{"compound": "[Al(NO2)(H2O)5]²⁺ dissolved in water", "system": "octahedral, singlet, ligand bound by 1 O; ligand, in any protonation state: nitrite", "method": "ωB97M-V/SMD//B3LYP-D4 with no outer waters", "ligand O–Al Wiberg bond order": 0.43, "min. Al–O(aqua) Wiberg bond order (WBO)": 0.36, "max. WBI(Al–OH2)": 0.37}